DFT results

[rev-vdW-DF2] Q³ α-cristobalite SiO₂(101) surface (4.9 SiOH nm⁻²), band of the twist of SiH2 bonded to I and O (mixed with the rock of SiH2 bonded to I and O; one mode per cell) at the reacting site before the step O-SiH2I* + H2O → O-SiH2(OH)* + HI (earlier: SiH2I2 binds at O-H and loses I as HI), 1.6 nm² cell (remark: such values missed their lab check in r2SCAN+rVV10): harmonic frequency = 700 cm⁻¹
[HSE06 at r2SCAN's lattice] beta-Si₃N₄, hydrogen–titanium defect pair (Hᵢ–Ti_Si), charge 0, Cs symmetry, local vibrational mode: the highest of 3, mainly a stretch of N-H: harmonic vibrational frequency = 3361 cm⁻¹
[DFT (r2SCAN)] 4H-SiC [P63mc], interstitial C next to interstitial H, 4H polytype, charge +1, Cs symmetry, local vibrational mode: the 2nd highest of 6, mainly a stretch of C-C: harmonic vibrational frequency = 1560 cm⁻¹, harmonic LVM frequency ω after D-for-H substitution at the defect = 1551 cm⁻¹, harmonic wavenumber ν̃ with the defect's carbon-12 atom replaced by carbon-13 = 1539 cm⁻¹, harmonic frequency with one ¹²C atom 1.34 Å from the defect's C replaced by ¹³C = 1528 cm⁻¹
[HSE06 at r2SCAN's lattice] alpha-Al2O3 [R-3c], N on O's site next to Si on Al's site, charge 0, C1 symmetry, local vibrational mode: the only one, mainly a stretch of Si-N (remark: its lab check passed, but had no case like this): harmonic vibrational frequency = 967 cm⁻¹
[rev-vdW-DF2] H/Si(111) at 1 ML coverage (one H atop each surface Si), band of the Mo-Cl stretch of Cl bonded to Mo (mixed with the skeletal bend at Mo bonded to Cl, two O and Si; one mode per cell) at the reacting site after the step Si-H* + MoO2Cl2 → Si-MoO2Cl* + HCl, 1.2 nm² cell (remark: the product may have lower forms): harmonic frequency = 429 cm⁻¹
[DFT (PBEsol)] hydroxylated (001)-oriented monoclinic HfO₂ surface with 7.6 × 10¹⁴ bridging OH/cm², band of the O-H stretch of hydrogen-bonded OH bonded to two Hf (the lower in wavenumber of 2 such; one mode per cell) at the reacting site after the step O-H* + HfCl4 → O-HfCl3* + HCl, 1.1 nm² cell (remark: such values missed their lab check in r2SCAN+rVV10; the product may have lower forms): harmonic frequency = 2604 cm⁻¹
[r2SCAN+rVV10] fully passivated Ge(100)-2×1 with one OH on each dimer atom along one side of the row and one H on each along the other, loss peak (mostly the Ge-H stretch of GeH bonded to three Ge) in the infrared difference spectrum (after less before, reacting groups only, field normal to the surface, 20 cm-1 line width) of the step O-H* + MoO2Cl2 → O-MoO2Cl* + HCl, 1.3 nm² cell (remark: the product may have lower forms): harmonic frequency = 2069 cm⁻¹
[HSE06 at r2SCAN's lattice] monoclinic ordered Hf₀.₅Zr₀.₅O₂ [Pc], hydrogen–strontium defect pair (Hᵢ–Sr_Hf), polar orthorhombic phase, Hf and Zr in alternate (001) planes, charge -1, C1 symmetry, local vibrational mode: the 2nd highest of 2, a bend or wag of H across its bond to O: harmonic vibrational frequency = 981 cm⁻¹